r²SCAN gives the (0 0 1) face of Co4GaSe8 (cobalt gallium selenide) (F-43m) (15.0 Å thick) a surface energy γ of 0.31 J m⁻². rev-vdW-DF2 gives a B2 CaHg(1 1 0) slab (15.8 Å thick) a surface energy γ of 0.70 J m⁻². HSE06 gives a RbFeO6I(11-20) slab (P312) (10.1 Å thick) a surface energy γ of 0.63 J m⁻². PBEsol gives a MoPAs(0 1 0) slab (Cmc2_1) (5.7 Å thick) a surface energy γ of 1.21 J m⁻². r²SCAN gives the (1 0 0) face of U-Co-Al compound U2Co2Al (P4/mbm) (3.5 Å thick) (remark: doubtful) a surface energy γ of 1.65 J m⁻². PBEsol gives the (1 0 0) face of Ra2ZrO4 (radium zirconium oxide) (I4/mmm) (10.5 Å thick) a surface energy γ of 0.91 J m⁻². r2SCAN+D3(BJ)+SOC predicts that a CsSnFBr2(0 1 0) slab (P2_1/m) (13.1 Å thick) (remark: doubtful: it includes the strain energy of another functional's geometry) has a surface energy γ of 0.23 J m⁻². r²SCAN gives a Hf3Rh2PdGaAl2(0 1 0) slab (Amm2) (18.6 Å thick) a surface energy γ of 2.36 J m⁻². r²SCAN predicts that the (0 1 0) face of SrCuInSe3 (strontium copper indium selenide) (P2_1/m) (10.1 Å thick) has a surface energy γ of 0.49 J m⁻². PBEsol predicts that the (110) surface of Pd4Au3 (Immm) (11.4 Å film) has a surface energy γ of 1.43 J m⁻². vdW-DF-C09 gives the (0 0 1) face of Y-Sc-Ir compound YScIr (Pnma) (17.1 Å thick) (remark: doubtful: it includes the strain energy of another functional's geometry) a surface energy γ of 1.57 J m⁻². MS-B86bl gives the (10-11) surface of Li2SrAg2P2 (R-3m) (11.0 Å film) (remark: doubtful: it includes the strain energy of another functional's geometry) a surface energy γ of 1.01 J m⁻². PET-OMAD-S (machine-learned potential) predicts that the (1 1 0) face of TiPdSi (titanium palladium silicide) (Pnma) (4.8 Å thick) has a surface energy γ of 2.16 J m⁻². r²SCAN predicts that the (11-20) face of BeHgS2 (beryllium mercury sulfide) (R3m) (5.6 Å thick) has a surface energy γ of 0.24 J m⁻². PBEsol predicts that the (0001) face of Sc-Rh-Ga compound Sc4Rh2Ga (R-3m) (7.3 Å thick) has a surface energy γ of 1.11 J m⁻². PBEsol predicts that the (10-10) surface of KBiTe2 (R-3m) (7.8 Å film) has a surface energy γ of 0.40 J m⁻². PBEsol gives the (1 1 0) face of Sc-Zn-Al compound Sc3ZnAl2 (P4/mmm) (7.0 Å thick) (remark: doubtful: the cells may differ in a second way, such as a distortion that only some of them made, so their differences needn't come from the stated change) a surface energy γ of 1.50 J m⁻². MACE-MPA-0 (machine-learned potential) gives the (1 0 0) face of Mg-Ni-In compound MgNiIn (Pnma) (4.3 Å thick) a surface energy γ of 0.86 J m⁻². r2SCAN+D3(BJ) predicts that the (100) surface of Cs3AuGe4 (Pmmn) (7.1 Å film) (remark: doubtful: it includes the strain energy of another functional's geometry) has a surface energy γ of 0.32 J m⁻². HSE12 gives the (1 0 0) face of KNa2P (potassium sodium phosphide) (Pmmn) (9.8 Å thick) (remark: doubtful: it includes the strain energy of another functional's geometry) a surface energy γ of 0.45 J m⁻². PBEsol predicts that a CuAl2-type FeGe2(1 0 0) slab (11.6 Å thick) has a surface energy γ of 1.57 J m⁻². HISS gives the (11-20) face of La2CoSi (lanthanum cobalt silicide) (R3m) (10.1 Å thick) (remark: doubtful: it includes the strain energy of another functional's geometry) a surface energy γ of 0.93 J m⁻². PET-OMat-S (machine-learned potential) gives the (1 1 0) face of Nb-W-Mo compound NbW4Mo (Amm2) (7.8 Å thick) a surface energy γ of 3.27 J m⁻². PET-OMAD-S (machine-learned potential) predicts that the (1 0 0) face of Ca-Au-In compound CaAuIn (Pnma) (10.9 Å thick) has a surface energy γ of 0.80 J m⁻². LDA predicts that the (1 1 0) face of Ir-In compound IrIn2 (Fm-3m) (6.7 Å thick) (remark: doubtful: it includes the strain energy of another functional's geometry) has a surface energy γ of 1.21 J m⁻². PBEsol gives the (0 0 1) face of Ca-Mg-Ag compound CaMg4Ag2 (P4_2/mnm) (11.3 Å thick) a surface energy γ of 0.87 J m⁻². PBEsol predicts that the (0 1 0) face of MgHg2Se3 (magnesium mercury selenide) (Imm2) (12.9 Å thick) has a surface energy γ of 0.20 J m⁻². r2SCAN+SOC gives the (1 1 0) face of Rh5Zn4Si (rhodium zinc silicide) (P4/mmm) (8.3 Å thick) (remark: doubtful: it includes the strain energy of another functional's geometry) a surface energy γ of 1.83 J m⁻². PET-OMAD-S (machine-learned potential) gives a Sc3AsTe2(0 1 0) slab (C2/c) (12.0 Å thick) a surface energy γ of 1.21 J m⁻². r²SCAN predicts that a Ca2CuO2Cl2(1 0 0) slab (I4/mmm) (5.7 Å thick) has a surface energy γ of 1.03 J m⁻². HSE06 predicts that the (1 0 0) face of W-Cr compound WCr5 (C2/m) (8.6 Å thick) (remark: doubtful: it includes the strain energy of another functional's geometry) has a surface energy γ of 3.85 J m⁻². r²SCAN predicts that the (1 0 0) face of Ta2Si (tantalum silicide) (I4/mcm) (6.1 Å thick) has a surface energy γ of 3.52 J m⁻².